* GaP, V(Ga)-Hᵢ, charge -2, atom: P with 1 H at 1.42 Å and 3 Ga at 2.36 Å, 1.4 Å from the defect: PBEsol ΔSCF on r2SCAN geometries (remark: such values missed their lab check, which had only other elements; one k-point can split like atoms by about 0.3 eV) core-level P 2p binding-energy shift (relative to the perfect crystal) -0.19 eV